Computed values

r2SCAN+rVV10 predicts that Sr2NI in R-3m has an enthalpy of formation of -1.4 eV per atom. DFT-r2SCAN gives VO2F in Cc an enthalpy of formation of -2.6 eV per atom. r2SCAN+U gives Mn2CaO4 in Pbcm an enthalpy of formation of -2.5 eV per atom. r2SCAN+U predicts that NbFeF6 in P-1 has an enthalpy of formation of -3.0 eV per atom. DFT-r2SCAN predicts that WSiO5 in C2/c has an enthalpy of formation of -2.6 eV per atom. r2SCAN+rVV10 gives SnHgRb2Te4 in I-42m an enthalpy of formation of -0.7 eV per atom. DFT-r2SCAN predicts that Rb2NaBiF6 in Fm-3m has an enthalpy of formation of -2.8 eV per atom. DFT-r2SCAN predicts that Ca2MgAsP in Cmc21 has an enthalpy of formation of -1.3 eV per atom. DFT-r2SCAN predicts that ScGd3O6 in R-3 has an enthalpy of formation of -3.8 eV per atom. DFT-r2SCAN predicts that CaGaF5 in C2/c has an enthalpy of formation of -3.5 eV per atom. DFT-r2SCAN gives TeO2 in Ima2 an enthalpy of formation of -1.0 eV per atom. Experiment gives TeO2 (P41212) a formation enthalpy of -77.69 kcal/mol (298 K). DFT-r2SCAN predicts that V4Cu3S8 in Cm has an enthalpy of formation of -0.9 eV per atom. DFT-r2SCAN gives ordered AlAs0.5P0.5 in P-4m2 an enthalpy of formation of -0.7 eV per atom. DFT-r2SCAN predicts that Sr7SnB6O18 in R-3 has an enthalpy of formation of -3.0 eV per atom. r2SCAN+rVV10 predicts that Ba2CaP2 in P21/c has an enthalpy of formation of -1.3 eV per atom. r2SCAN+rVV10 predicts that Ba3LaYS6 in R-3c has an enthalpy of formation of -2.5 eV per atom.